First-principles data

ordered MgSe0.8Te0.2 [No. 160] was studied in hybrid DFT (HSE06), where its crystal density equals 3.381 g/cm³, its average nearest-neighbour interatomic distance equals 2.594 angstrom, its lattice parameter along the a axis equals 4.279 angstrom, its cell parameter along the c axis equals 52.51 angstrom and its mean distance d_avg of the 4 nearest atoms from the Mg site equals 2.624 angstrom. Within DFT (r2SCAN), SrCaCl2Br2 [P-1] is found to have a crystal density of 3.240 g/cm³, an average nearest-neighbour interatomic distance of 2.867 angstrom, a lattice parameter along the a axis of 7.305 angstrom, a length of lattice vector b of 7.324 angstrom, a cell parameter along the c axis of 7.906 angstrom and an average distance from Sr to its 7 nearest neighbors of 3.044 angstrom. Within DFT (r2SCAN), LiY2Sb4 [No. 115] is found to have a crystal density of 6.187 g/cm³, an average nearest-neighbour interatomic distance of 2.886 angstrom, a lattice parameter along the a axis of 4.321 angstrom, a cell parameter along the c axis of 9.658 angstrom and a mean distance d_avg of the 4 nearest atoms from the Li site of 2.577 angstrom. Within DFT (PBEsol), Y3InN [Pm-3m] is found to have a crystal density of 6.088 g/cm³, an average nearest-neighbour interatomic distance of 2.577 angstrom, a lattice parameter along the a axis of 4.761 angstrom and a mean distance d_avg of the 2 nearest atoms from the Y site of 2.380 angstrom.